DFT results

Calculations on YTa5Ru4 (P4/mmm) (non-spin-polarized) with r2SCAN meta-GGA yield a mean atomic volume of 17.1 Å^3/atom.